First-principles data

Crystal & Symmetry & Functional & Result \\
\hline
Na5LiO2Se & P4/mmm & r2SCAN shifted to the HSE06 gap & static index of refraction (electronic only) 1.77; electronic contribution to the dielectric constant 3.12; refractive index n (λ = 589 nm) 1.89; zero-frequency electronic birefringence Δn(0) 0.009; Δn(589 nm) 0.039; direct absorption edge (α = 1 μm⁻¹) 2.37 eV \\
Na2ScReO6 & R-3 & r2SCAN shifted to the HSE06 gap & static index of refraction (electronic only) 2.30; electronic contribution to the dielectric constant 5.30; refractive index n (λ = 589 nm) 2.47; zero-frequency electronic birefringence Δn(0) 0.019; Δn(589 nm) 0.033; Abbe number (ν$_{d}$) 9.5 \\
Br$_{4}$Cl$_{2}$Fr$_{2}$Te & I4/mmm & r2SCAN+rVV10 shifted to the HSE06 gap & static index of refraction (electronic only) 2.13; electronic contribution to the dielectric constant 4.52; refractive index n (λ = 589 nm) 2.29; zero-frequency electronic birefringence Δn(0) 0.150; Δn(589 nm) 0.240; Abbe number (ν$_{d}$) 7.3 \\
Ca$_{4}$CdO$_{5}$ & C2/m & r2SCAN shifted to the HSE06 gap & static index of refraction (electronic only) 1.90; electronic contribution to the dielectric constant 3.59; refractive index n (λ = 589 nm) 1.93; zero-frequency electronic birefringence Δn(0) 0.003; Δn(589 nm) 0.003; Abbe number (ν$_{d}$) 35 \\